Task: estimate the transition-state theory on rev-vdW-DF2//r²SCAN+rVV10 (no better than guessing on published processes) result for the initial uptake of RuO4 after the inhibitor butylamine (100 Pa; a full layer wherever it stays) on clean TiN(100) vs. a-SiO₂ with 4.1 OH/nm² (precursor at 10 Pa) (remark: this method missed its lab check on sticking probabilities; first steps on ideal surfaces, not a film's selectivity; one patch of a glass that a learned potential made; the limits are for a further step that takes 1 s or no time; the slab has a lower form; this approach missed its lab check on selectivity; uptake on TiN(100) is rough).
Answer: lower limit of log10 of the uptake rate on TiN(100) over that on SiO₂ at 150 °C 12.2, lower limit of log10 of the uptake rate on TiN(100) over that on SiO₂ at 250 °C 10.7, lower limit of log10 of the uptake rate on TiN(100) over that on SiO₂ at 350 °C 9.6, log10 of the TiN(100)/SiO₂ uptake rate ratio, upper limit, at 150 °C 24.7, log10 of the TiN(100)/SiO₂ uptake rate ratio, upper limit, at 250 °C 23.1 and log10 of the TiN(100)/SiO₂ uptake rate ratio, upper limit, at 350 °C 21.9